DFT results

formula & symmetry & case & theory & result \\
\hline
LaBi2O4Br & P4/mmm & on the lattice of YBi2O4Br & LAK & calculated smallest direct gap 2.527 eV \\
CsH$_6$RbSi & F-43m & - & r²SCAN & density 2.888 g/cm³; mean distance to the nearest neighbour 1.914 Å; lattice constant a 8.343 Å; mean distance from Cs to its 12 nearest neighbours 2.988 Å; mean distance from Rb to its 12 nearest neighbours 2.988 Å \\
As$_2$CuSc$_3$Te$_2$ & P-4m2 & - & GGA-PBEsol & electron effective mass 1.67 m_e \\
Cd$_6$Se$_3$Te$_4$Zn & R3m & - & SevenNet-l3i5+D3(BJ) (machine-learned potential) & elastic constant C44 10.30 GPa; Poisson's ratio (Hill average) 0.373; longitudinal speed of sound in a polycrystal 3.220 km/s; transverse speed of sound in a polycrystal 1.451 km/s; elastic Debye temperature 154.9 K \\